{"formula": "2H-WS2", "sg": "P6_3/mmc, No. 194", "case": "Mo_W-Va_S, 2H polytype, at the measured lattice, charge 0, atom: S with 2 W at 2.36 Å and 1 Mo at 2.37 Å, 2.4 Å from the defect", "xc": "HSE06 ΔSCF on r2SCAN geometries", "remark": "such values missed their lab check, which had only other elements", "S 2p core-level shift relative to the perfect crystal [eV]": -0.12}
{"formula": "Ga7AlAs8", "sg": "F-43m", "case": "vanadium (V, which isn't a vacancy) on Al's site, an ordered alloy", "xc": "HSE", "shortest V–As bond length, q = -1 [Å]": 2.49, "Δr(V) from the lattice site, q = -1 [Å]": 0.12}
{"formula": "platinum thermal ALD on the Pt(111) surface by alternating Pt(CH3)2(CO)2 and HCOOH pulses", "case": "doses: 10 Pa for 2 s then 100 Pa for 10 s, with 5 s purges", "xc": "a mean-field microkinetic model on optB88-vdW//rev-vdW-DF2 (worse than guessing on published processes)", "remark": "this model missed its lab check; the model has no sink for the precursor's carbon, so any that stays limits growth; saturation is unsure, as dense layers rebuild the surface; no growth of Pt, with solid C favoured; that may be false, as this functional puts deposition too far uphill", "net Pt GPC at 100 °C [atoms/nm²]": 0.00, "net Pt GPC at 200 °C [atoms/nm²]": 0.00, "net Pt GPC at 300 °C [atoms/nm²]": 0.00, "net Pt GPC at 400 °C [atoms/nm²]": 0.00}
{"formula": "the reaction Rh(Me-amd)(CO)2* → Rh(CO)2* + Me-amd* on Rh(111)", "case": "Me-amd: N,N'-dimethylacetamidinate", "xc": "rev-vdW-DF2", "remark": "this method missed its lab check; a ligand is bound by another atom than usual", "ETS − EIS, with the adsorbed reactant as initial state [eV]": 0.27}